Computed values

| crystal | space group | system | theory | remark | result |
|---|---|---|---|---|---|
| Mn3CoFe6Ni6 | I4mm | - | HSE06 hybrid DFT | - | average DOS within approximately ±0.4 eV of the Fermi level 0.291 states/eV per atom; spin polarisation in the vicinity of the Fermi level -31.90 %; max. atomic spin moment ms 3.875 μB |
| Ni3Ag3Au2In16 | I222 | - | HSE06 hybrid DFT | - | average DOS within approximately ±0.4 eV of the Fermi level 0.344 states/eV per atom; excess enthalpy over a mechanical mixture of Ibam Ag3AuIn8 and Ibam Ni3AuIn8 25.20 meV/atom |
| Cu3AsS4 | I-42m | Mn substituting for Cu (site 1 of 2), 1 in 12 | GGA-PBEsol | - | average DOS within approximately ±0.4 eV of the Fermi level 0.337 states/eV per atom; spin polarisation in the vicinity of the Fermi level 10.74 %; total spin magnetic moment of the cell 2.174 μB; max. atomic spin moment ms 2.170 μB |
| La2FePdO6 | R-3 | Pt on the Pd site (Pt_Pd), 1 in 4 | HSE06 hybrid DFT | not the ground state | average DOS within approximately ±0.4 eV of the Fermi level 0.065 states/eV per atom; spin polarisation in the vicinity of the Fermi level -100 %; total spin magnetic moment of the cell 16 μB; max. atomic spin moment ms 4.018 μB |
| Mo4Co3 | Cmmm | - | DFT-LDA | - | average DOS within approximately ±0.4 eV of the Fermi level 1.119 states/eV per atom |
| TaW3Mo2 | P4/mmm | Bi on the W site (Bi_W) (next to 4 Mo and 4 W), 1 in 12 | HISS | - | average DOS within approximately ±0.4 eV of the Fermi level 0.404 states/eV per atom |
| VPd3 | Pm-3m | Y on the Pd site (Y_Pd), 1 in 24 | DFT-LDA | - | average DOS within approximately ±0.4 eV of the Fermi level 1.100 states/eV per atom; spin polarisation in the vicinity of the Fermi level 68.17 %; max. atomic spin moment ms 1.481 μB |
| WRu12 | Im-3 | - | HSE06 hybrid DFT | - | average DOS within approximately ±0.4 eV of the Fermi level 0.884 states/eV per atom |
| HfCoSi | Pnma | neutral Si-on-Hf antisite, 24-atom cell | r2SCAN+rVV10 | - | average DOS within approximately ±0.4 eV of the Fermi level 0.627 states/eV per atom |
| PdAuIn4 | P4/mmm | neutral interstitial B (B_i), 24-atom cell | r2SCAN-L | - | average DOS within approximately ±0.4 eV of the Fermi level 0.329 states/eV per atom |
| CuAl2-type FeGe2 | - | Li on the Ge site (Li_Ge), 1 in 16 | GGA-PBEsol | - | average DOS within approximately ±0.4 eV of the Fermi level 0.527 states/eV per atom; spin polarisation in the vicinity of the Fermi level -25.87 %; total spin magnetic moment of the cell 9.177 μB; max. atomic spin moment ms 1.330 μB |
| SrZn2Al5 | Immm | - | optB88-vdW | doubtful | average DOS within approximately ±0.4 eV of the Fermi level 0.286 states/eV per atom |
| SrRh2Zn2 | Fmmm | - | HISS | - | average DOS within approximately ±0.4 eV of the Fermi level 0.313 states/eV per atom |
| Ge6Si5C3 | Cm | neutral missing Ge atom (v_Ge) (site 6 of 6), 28-atom cell | r2SCAN meta-GGA | - | average DOS within approximately ±0.4 eV of the Fermi level 0.092 states/eV per atom |
| Y4Ir2Pd | C2/m | - | GGA-PBEsol | - | average DOS within approximately ±0.4 eV of the Fermi level 0.528 states/eV per atom |
| TiNiSi4 | C2/m | neutral Si-on-Ni antisite defect (Si_Ni), 36-atom cell | HSE06 hybrid DFT | - | average DOS within approximately ±0.4 eV of the Fermi level 0.318 states/eV per atom |